Computed values

Q: What does PET-OMAD-S (machine-learned potential) give for CSi₃ [Pmma]?
A: The volume is 15 Å³/atom.

Q: What does PBEsol give for Ge₃N₈Si₃ [R3] (+1.5% uniaxial deformation along [0001])?
A: The volume is 11 Å³/atom.

Task: estimate the PBEsol result for Ag₃Al₂Cu₃ [R3̄m] (-2.4% biaxial strain parallel to (0001)).
Answer: volume 14 Å³/atom

Task: estimate the PET-OMat-S (machine-learned potential) result for As₄Mn [P1̄].
Answer: volume 18 Å³/atom

Q: What does PET-MAD-S 1.6 (machine-learned potential) give for Al₂Ga [P3̄m1]?
A: The volume is 16 Å³/atom.

Task: estimate the r2SCAN result for Ca2TaSnO6 [P4/mmm].
Answer: volume 13 Å³/atom

Task: estimate the MEAM (force field) result for Fe₃Mn [R3̄m].
Answer: volume 12 Å³/atom

Q: What does PBE give for In₇KNa [P3m1]?
A: The volume is 30 Å³/atom.